First-principles data

## P atom at the [1-100]-axis symmetric tilt grain boundary on the (11-23) plane of hcp Ru, one solute per 0.83 nm² of boundary area
r²SCAN results
remark: not checked against measurements; the host has moments that may be an artifact
energy change on moving the solute from a substitutional site in bulk Ru to the free-surface site where cleavage leaves it: -3.32 eV